First-principles data

ordered Sc0.6In0.4N in C2/m, monoclinic, Cd dopant on an In site, 1 of 6 replaced by DFT (PBE) → computed widest gap near the Fermi level 1.697 eV, computed gap between filled and empty levels 0.000 eV
ordered Ga0.5Al0.5As0.5P0.5 in Pm, monoclinic by HSE06@PBE → computed widest gap near the Fermi level 1.985 eV, computed gap between filled and empty levels 1.985 eV
SiO2 in Pna21, neutral O vacancy (site 1 of 2), 24-atom cell by DFT (PBE) → computed widest gap near the Fermi level 5.479 eV, computed gap between filled and empty levels 5.479 eV; vs experiment: undoped SiO2 (phase not stated): band gap 9.1 eV (298 K)
SrPbTi2O6 in Pmm2 by HSEsol → computed widest gap near the Fermi level 3.749 eV, computed gap between filled and empty levels 3.749 eV; vs experiment: Pb0.5Sr0.5TiO3 (alloy): optical gap 3.55 eV (film)
Hf2N2S in Immm, orthorhombic by PBE0@PBE → computed widest gap near the Fermi level 3.944 eV, computed gap between filled and empty levels 3.944 eV
ordered Hg0.5Zn0.5S0.5Se0.5 in R3m, rhombohedral, neutral missing S atom, 28-atom simulation cell by PBE+D3(BJ) → computed widest gap near the Fermi level 0.563 eV, computed gap between filled and empty levels 0.563 eV
ordered Sc0.25In0.25Al0.5N in I-4, tetragonal, neutral Sc-on-In antisite defect, 32-atom simulation cell by B3LYP → computed widest gap near the Fermi level 4.457 eV, computed gap between filled and empty levels 4.457 eV
ordered In0.4Al0.6As in Cm, monoclinic, neutral In-on-Al antisite defect (site 2 of 3), 30-atom simulation cell by HSE06@PBE → computed widest gap near the Fermi level 1.424 eV, computed gap between filled and empty levels 1.424 eV